{"compound": "orthorhombic CoPd2Ni (110) surface", "space_group": "Pmm2", "system": "10.6 Å thick film", "method": "PBEsol", "calculated bandgap energy [eV]": 0.00}
{"compound": "low cristobalite (SiO2)", "method": "PBE+D3(BJ)", "calculated bandgap energy [eV]": 5.54, "measured": "SiO2 (phase not stated): band gap = 9.0 eV (indirect)"}